Within r²SCAN, a neutral missing Fe atom (v_Fe) in AsFe2PSr [I4mm] (simulation box of 25 atoms) is found to have an avg. 1NN radial relaxation around the defect (+ outward, − inward) of -0.102 Å and a maximum atomic displacement in the host lattice of 0.161 Å.
Fe replacing Mo (Fe_Mo) in Mo2NbTi [P4/mmm] (1 out of 16) was studied in r²SCAN+rVV10, where its electronic DOS in a window of about ±0.4 eV centered on the Fermi energy equals 1.071 states/eV per atom.
Within MACE-MPA-0 (machine-learned potential), a neutral missing Ti atom (v_Ti) (site 1 of 3) in N8Ti3Zr5 [P2/m] (32-atom supercell, referenced to the pure elements) is found to have a formation energy of 3.20 eV.
Within HSE06, As2In6NSb3 [Cm] (remark: doubtful: it includes the strain energy of another functional's geometry) is found to have an E_form of -0.07 eV per atom.
A (100)-oriented surface of Ag2AuSe4Si [I-42m] (thickness t = 5.8 Å) was studied in BEEF-vdW (remark: doubtful: it includes the strain energy of another functional's geometry), where its surface energy per unit area equals 0.29 J m⁻².
Within mBEEF, Hg2PdZr [P4/mmm] is found to have a mean atomic volume of 19.5 Å3/atom.
A neutral Sb antisite on the Zn site (Sb_Zn) in Cs2K2Sb2Zn [R-3m] (simulation box of 28 atoms) was studied in GGA-PBEsol, where its calculated electronic gap between occupied and empty levels equals 0.264 eV.
Ni3Pd2 [R-3m] was studied in MACE-MPA-0 (machine-learned potential), where its B0 equals 183 GPa.
A neutral missing Cu atom (v_Cu) in AsCuSr [I41md] (54-atom supercell, referenced to the pure elements) was studied in HSE06 (remark: doubtful: it includes the strain energy of another functional's geometry), where its formation energy equals 0.82 eV.
AgCu2I4 [P-42m] was studied in vdW-DF3-opt1, where its electronic DOS in a window of about ±0.4 eV centered on the Fermi energy equals 0.774 states/eV per atom.
A (10-10)-oriented surface of CoCuRu [P-3m1] (thickness t = 6.7 Å) was studied in GGA-PBEsol, where its electronic DOS in a window of about ±0.2 eV centered on the Fermi energy equals 1.191 states/eV per atom, its spin polarisation near the Fermi level equals -14.26 % and its maximum site-projected spin moment equals 1.700 μB.
Within r²SCAN+D3(BJ), Pb substituting for Sb in SbSe2 [C2/m] (1 in 12) is found to have a calculated largest gap near EF of 0.892 eV and a calculated electronic gap between occupied and empty levels of 0.000 eV.
Within PET-OMAD-S (machine-learned potential), Al4Ru5Ti [P4/mmm] (remark: without LO-TO splitting) is found to have a highest-frequency Γ mode without LO–TO splitting of 351 cm⁻¹.
Within LDA, a (100)-oriented surface of In2Rh2Sn [P4/mbm] (thickness t = 10.6 Å) is found to have an electronic DOS in a window of about ±0.2 eV centered on the Fermi energy of 0.610 states/eV per atom.
Within r²SCAN, Zn replacing Mg (Zn_Mg) in Ba3MgO [Pm-3m] (1 out of 8) is found to have an electronic DOS in a window of about ±0.4 eV centered on the Fermi energy of 0.866 states/eV per atom.
Within LDA, an isolated sheet of AlGeTe3 [Cmc21] (2L) is found to have an electronic DOS in a window of about ±0.2 eV centered on the Fermi energy of 0.445 states/eV per atom.
Within r²SCAN, a neutral N interstitial (N_i) in calcite-type titanium(III) borate [R-3c] (simulation box of 40 atoms) is found to have an electronic DOS in a window of about ±0.4 eV centered on the Fermi energy of 0.232 states/eV per atom, a spin polarisation near the Fermi level of 96.96 %, a total spin moment ms of the cell of 5 μB and a maximum site-projected spin moment of 0.726 μB.
A (100)-oriented surface of ramsdellite-type titanium(IV) oxide (thickness t = 18.8 Å) was studied in WC (remark: doubtful: it includes the strain energy of another functional's geometry), where its surface energy per unit area equals 0.57 J m⁻². Measurements on TiO2 (rutile, P42/mnm) find a mean surface energy of 2.2 J/m² (calorimetry).
Al5AuLaPt [Imm2] was studied in GGA-PBEsol, where its mean atomic volume equals 18.7 Å3/atom.
Mo replacing Si (Mo_Si) in cubic perovskite strontium metasilicate (1 out of 8) was studied in r²SCAN (remark: doubtful: differences from other cells or methods may come from unequal k-meshes, smearings or other settings), where its maximum site-projected spin moment equals 1.224 μB.
Within LDA, a neutral H interstitial (H_i) in Ge3Si6Sn [I-4m2] (30-atom supercell, referenced to the pure elements) (remark: doubtful: it includes the strain energy of another functional's geometry) is found to have a formation energy of 1.19 eV.
Within PBE0, AsCuS4Sn [Imma] is found to have a calculated largest gap near EF of 1.289 eV and a calculated electronic gap between occupied and empty levels of 1.289 eV.
Within HISS, Co2NiGa3 [P4/mmm] is found to have an electronic DOS in a window of about ±0.2 eV centered on the Fermi energy of 0.158 states/eV per atom.
AgPdSc2 [P4/mmm] was studied in r²SCAN, where its unit cell dimension a equals 3.351 Å, its unit-cell edge length c equals 6.733 Å, its D_calc equals 6.682 g/cc, its mean NN distance equals 2.883 Å and its minimum distance between any two atoms equals 2.858 Å.
Within OFR2, In3Ir4Sn3 [P2/m] (remark: doubtful: it includes the strain energy of another functional's geometry) is found to have an E_form of -0.22 eV per atom.
HgTi [P4/mmm] was studied in r²SCAN (remark: doubtful), where its net magnetic moment μ equals 0.57 μB per atom.
Within HSEsol, a (11-20)-oriented surface of CdCl6InTi [P312] (thickness t = 9.9 Å) is found to have a calculated band-gap energy of 2.61 eV.
Within GGA-PBEsol, a neutral missing Sc atom (v_Sc) in AlCSc2Zr [P4/mmm] (30-atom supercell, referenced to the pure elements) is found to have a formation energy of 3.83 eV.
A neutral missing Se atom (v_Se) (3-fold site) in Mo6Se8Sn Chevrel phase (30-atom supercell, referenced to the pure elements) was studied in r²SCAN, where its formation energy equals 2.61 eV.
Within mBEEF, Y replacing Sn (Y_Sn) in manganese distannide (MnSn2) [I4/mcm] (1 out of 16) (remark: doubtful: it includes the strain energy of another functional's geometry) is found to have a ΔE_sub of -1.31 eV.
Within r²SCAN+rVV10, a (100)-oriented surface of Ni2Sc2Si [Immm] (thickness t = 5.8 Å) is found to have an electronic DOS in a window of about ±0.2 eV centered on the Fermi energy of 0.729 states/eV per atom.
Within LDA, a (110)-oriented surface of magnesium boronitride (Mg3BN3) [P4/mmm] (thickness t = 10.9 Å) (remark: doubtful: it includes the strain energy of another functional's geometry) is found to have a surface energy per unit area of 0.94 J m⁻².